[r²SCAN+D4] ZnTe in P-3m1, neutral Zn interstitial, 36-atom cell (remark: doubtful): net spin magnetic moment per cell = 0.239 μB, largest local spin magnetic moment μ_spin = 0.030 μB
[r²SCAN] Mn4Fe2PtNi3 in P4mm (remark: doubtful: it relaxed to a cell whose proportions differ from the given one's by over 8%): lowest ω_opt(Γ) (< 0 if imaginary) = 70.74 cm⁻¹
[HSEsol] Hf2ZrInC in P4/mmm, point defect H_i⁰, 30-atom supercell: DOS within ~0.4 eV of EF = 0.380 states/eV per atom
[MS-PBEl] Ti2OsRu3Si2 in Pn-3m: alloy formation enthalpy from the Fm-3m parent compounds TiRu2Si and TiOs2Si = -0.992 meV/atom
[HSEsol+SOC] WRuGe2(110) in Fm-3m, 8.6 Å thick film: vacuum work function = 4.5 eV
[GGA-PBEsol] Mn2InTaO6 in R3, Tl substituting for In, 1 in 4: net spin magnetic moment per cell = 0.000 μB, largest local spin magnetic moment μ_spin = 4.114 μB
[DFT-LDA] Zr2PtPdAl2 in P-6m2, neutral Pt vacancy, 36-atom cell, from the pure elements (remark: doubtful: it includes the strain energy of another functional's geometry): energy of formation = 3.4 eV
[r²SCAN+SOC] A15 Ta3Au in Pm-3n, point defect Pd_Ta, on 1 of 24 sublattice sites: DOS within ~0.4 eV of EF = 0.911 states/eV per atom
[r²SCAN+SOC] Ag2In3Sn2 in C2/m, (110) surface, 8.4 Å film: calculated energy gap = 0.0 eV
[HSE] Ba2HfOS3 in Immm: formation energy from the elements = -2.5 eV atom⁻¹
[rMS-RPBEl] BaMgAu(10-10) in P-62m, 7.0 Å thick film (remark: doubtful: it includes the strain energy of another functional's geometry): surface energy σ = 0.5 J/m^2
[HSE] Na2LiCoH6(11-20) in P-3m1, 7.5 Å thick film: conduction band minimum below the vacuum level = 2.3 eV
[GGA-PBEsol] IrPTe in P213: hole eff. mass (directional harmonic avg.) = 0.342 m0, Hill shear modulus = 107.3 GPa, Hill-averaged Young's modulus = 267.2 GPa, c11 = 363.2 GPa, c12 = 80.27 GPa
[PET-MAD-S 1.6 (machine-learned potential)] Zr4PtCu in I422: lowest ω_opt(Γ) (< 0 if imaginary) = 91.49 cm⁻¹
[AM05] ScTaRuIr in F-43m, Mo substituting for Ta, 1 in 8 (remark: doubtful: it includes the strain energy of another functional's geometry): substitution energy = 1.4 eV
[HSE] Hf4Zr3C3N4 in Cm, point defect B_C (site 2 of 3), on 1 of 9 sublattice sites: DOS within ~0.4 eV of EF = 0.196 states/eV per atom
[r²SCAN] Pt2Ni3Cu5 in P-6m2, Au substituting for Ni (site 2 of 2), 11.1% Au: DOS within ~0.4 eV of EF = 0.728 states/eV per atom
[HSE] KLiTlSb(11-20) in R3m, 4.7 Å thick film: mean NN distance = 2.951 angstrom, film thickness (nucleus to nucleus) = 3.376 angstrom, shortest interatomic distance = 2.635 angstrom
[DFT-LDA] Fe2Co(001) in Fmmm, 11.9 Å thick film: DOS within ~0.2 eV of EF = 0.776 states/eV per atom, spin polarisation of the electronic states near the Fermi level = -56.53 %, largest local spin magnetic moment μ_spin = 2.762 μB
[PBEsol+D3(BJ)] In2Al3P5(100) in C2, 17.8 Å thick film (remark: doubtful: it includes the strain energy of another functional's geometry): surface energy σ = 1.4 J/m^2
[optPBE-vdW] Mn5FeCo4(110) in P4/mmm, 7.9 Å thick film (remark: doubtful: it includes the strain energy of another functional's geometry): surface energy σ = 2.8 J/m^2
[GGA-PBEsol] CsAcS2 in R3m, (11-20) surface, 6.6 Å film: E_vac − E_VBM = 3.9 eV
[r²SCAN] CaMg2Cu2 in I4/mmm, point defect Co_Cu, on 1 of 10 sublattice sites: length of lattice vector a = 4.189 angstrom, lattice parameter c = 11.53 angstrom, avg. dopant–NN distance = 2.296 angstrom, volume change per atom = -1.024 %
[GGA-PBEsol] CaPb2Te3 in Immm: hole eff. mass (directional harmonic avg.) = 0.154 m0, Hill shear modulus = 24.38 GPa, Hill-averaged Young's modulus = 61.60 GPa, Poisson's ratio νH in the Hill approximation = 0.264, speed of sound (longitudinal, polycrystalline) = 3.282 km/s